Calculated properties

* HfZr3Mo2Si4 (Amm2), -1% biaxial strain in the (001) plane: HSE06 computed bandgap energy 0.00 eV